Simulation summary

Q: What does HSE06 on r2SCAN+rVV10 geometries give for zinc blende GaN with compensating cation and N vacancies on 4.17% and 4.17% of their respective sites (relaxed lattice, Ga<sub>46</sub>N<sub>46</sub> simulation cell) (remark: this method missed its lab check)?
A: The computed band gap (counting any defect levels) is 1.31 eV.

Q: What does r2SCAN+rVV10 give for wurtzite-type Al<sub>0.67</sub>Sc<sub>0.33</sub>N with gallium substituted on 16.7% of the cation sites ((0001)-oriented film at -2% biaxial strain, single Al<sub>24</sub>Sc<sub>16</sub>Ga<sub>8</sub>N<sub>48</sub> special quasirandom structure) (remark: the same calculation in HSE06 missed its lab check)?
A: The computed band gap (counting any defect levels) is 3.93 eV.

Q: What does HSE06 on r2SCAN+rVV10 geometries give for wurtzite-structure GaN with 6.25% cation-site occupancy by germanium and 2.08% charge-compensating metal-site vacancies (fully relaxed, single Ga<sub>44</sub>Ge<sub>3</sub>N<sub>48</sub> SQS) (remark: this method missed its lab check)?
A: The computed band gap (counting any defect levels) is 2.10 eV.

Task: estimate the HSE06 on r2SCAN+rVV10 geometries result for monoclinic (P21/c) Hf0.5Zr0.5O2 with Lu on 6.25% of the cation sites and compensating vacancies on 1.56% of the O sites (clamped to the polar phase's (001) plane at 0% biaxial strain, in its own lowest orientation, one quasi-random Hf15Zr15Lu2O63 cell) (remark: not checked against measurements).
Answer: computed band gap (counting any defect levels) 5.02 eV

Task: estimate the HSE06 on r2SCAN+rVV10 geometries result for monoclinic ZrO<sub>2</sub>, space group P21/c, anion-doped with nitrogen (3.12% of anion sites) and containing 1.56% compensating oxygen vacancies (epitaxially constrained to the polar phase's +2% biaxially strained (001) plane, in its own most stable orientation, Zr<sub>32</sub>O<sub>61</sub>N<sub>2</sub> cell) (remark: not checked against measurements).
Answer: computed band gap (counting any defect levels) 4.77 eV

Task: estimate the HSE06 on r2SCAN+rVV10 geometries result for anatase TiO<sub>2</sub>:Ba,F (1 Ba replacing Ti, 2 F replacing O, 8-formula-unit cell) (lowest-energy configuration found, relaxed to zero stress, space group P-42m) (remark: not checked against measurements).
Answer: computed band gap 3.55 eV

Task: estimate the LDA result for rutile-type TiO<sub>2</sub> with 1 Sn substituted for Ti per 8 formula units (pseudomorphic (110) film on IrO<sub>2</sub>, P1 symmetry) (remark: not checked against measurements).
Answer: computed band gap 2.00 eV

Q: What does HSE06 on r2SCAN+rVV10 geometries give for gadolinium-doped tetragonal Hf<sub>0.5</sub>Zr<sub>0.5</sub>O<sub>2</sub> (space group P42/nmc) with Gd on 6.25% of its cation sites and compensating vacancies on 1.56% of its O sites (on a (001) polar-phase template at +2% epitaxial strain, in its own energetically favored orientation, one Hf<sub>15</sub>Zr<sub>15</sub>Gd<sub>2</sub>O<sub>63</sub> quasirandom configuration) (remark: not checked against measurements; the tetragonal cell is distorted, and is tetragonal only on average; 4f levels left out)?
A: The computed band gap (counting any defect levels) is 5.55 eV.

Q: What does rev-vdW-DF2 give for the AbA BcB CaC AbA BcB CaC AbA polytype of 7-layer MoSe<sub>2</sub> (registry given bottom first, anions in caps) (remark: not checked against measurements)?
A: The computed band gap is 0.75 eV.

Q: What does LDA give for a perovskite (SrHfO<sub>3</sub>)_8 cell with Y occupying 1 and Ta occupying 1 of the Hf positions (lowest-energy configuration found, relaxed to zero stress, space group P-1) (remark: not checked against measurements)?
A: The computed band gap is 3.24 eV.

Q: What does HSE06 on r2SCAN+rVV10 geometries give for magnesium- and niobium-codoped wurtzite GaN, with 4.17% and 2.08% of cation sites occupied, respectively (fully relaxed, one Ga<sub>45</sub>Mg<sub>2</sub>NbN<sub>48</sub> SQS, uniform switching through the layered hexagonal (P6_3/mmc) structure)?
A: The computed band gap (at the transition state) is 2.70 eV.

Q: What does HSE06 give for Ce-doped tetragonal HfO<sub>2</sub> (P42/nmc) with 12.5% of the cation sites substituted (fully relaxed, single Hf<sub>28</sub>Ce<sub>4</sub>O<sub>64</sub> SQS) (remark: not checked against measurements; the tetragonal cell is distorted, and is tetragonal only on average)?
A: The computed band gap (counting any defect levels) is 3.94 eV.